rhombohedral ordered Mg₀.₅Zn₀.₅Se(101̄0) surface (R3̄m, #166), d_slab = 4.4 Å / HSEsol / calculated minimum direct energy gap: 0.954 eV
tetragonal B₂Te₅ (I4/m, #87), neutral Cu interstitial defect (Cuᵢ), tellurium-rich, 28 atoms/cell / PBEsol / defect formation energy: 0.7 eV
cubic TiKRbCl₆ (F4̄3m, #216), Sb at the Ti position (Sb(Ti)), 1 out of 4 / PBEsol / lattice parameter along the a axis: 9.854 angstrom / average bond length at the dopant site (6 nearest neighbors): 2.503 angstrom / ΔV_atom/V_atom: 2.226 %
trigonal MoTaSSe₃ (P3m1, #156), (0001) biaxial strain, ε∥ = +1% / MS2 (remark: doubtful) / density of states within about 0.4 eV of the Fermi energy: 0.365 states/eV per atom
trigonal Mo₂WTa₂C₅ (P3m1, #156), Fe at the W position (Fe(W)), 1 out of 4 / PET-OMat-S (machine-learned potential) / substitution energy E_sub: 2.0 eV
orthorhombic K₄Ag₂SbBi (Amm2, #38) / HSE06 / calculated band-gap energy: 1.5 eV
ScGaO3 (R3c) / SevenNet-l3i5+D3(BJ) (machine-learned potential) / average volume per atom: 11 Å³ per atom
Ba6N2BiSb (P-6m2) / RPBE / electron effective mass: 0.21 mₑ
ZrSiC2 (P63mc), (11-20) surface, 6.7 Å film / PBEsol / nearest-neighbor distance averaged over all atoms: 1.905 angstrom / slab thickness between the outermost nuclei: 5.423 angstrom / minimum nearest-neighbour distance: 1.804 angstrom
orthorhombic NbTa₂Si₆(001) surface (C222, #21), d_slab = 6.6 Å / RPBE / density of states within about 0.2 eV of the Fermi energy: 0.820 states/eV per atom
Zr₂CS MAX phase (P6₃/mmc, #194), neutral S-site vacancy (V(S)), vs. pure elements, 32 atoms/cell / PBEsol / defect formation energy: 4.3 eV
orthorhombic PtSi (Pnma), Pd substituting for Pt, under -2% of biaxial strain in the (001) plane, 25% Pd / LAK / density of states within about 0.4 eV of the Fermi energy: 0.264 states/eV per atom
rhombohedral SnPbSSe(112̄0) surface (R3m, #160), d_slab = 8.4 Å / TPSS / electron affinity χ: 3.4 eV
cubic KBr (Pm3̄m, #221), neutral H interstitial defect (Hᵢ), potassium-rich, 32 atoms/cell / MACE-MPA-0+D3(BJ) (machine-learned potential) (remark: doubtful) / defect formation energy: 1.8 eV
orthorhombic VTaO₅ (Pnma, #62), neutral O-site vacancy (v(O)) (site 1 of 4), 28-atom supercell / r2SCAN / total spin moment per cell: 2.001 μB / maximum spin magnetic moment on a single atom: 1.454 μB
MgO (Fm-3m), (001) surface, 4.3 Å film / PET-OMAD-S (machine-learned potential) / specific surface energy: 1.0 J m⁻² [experiment: surface energy 1.2 J/m² ((001) face, extrapolated to 0 K)]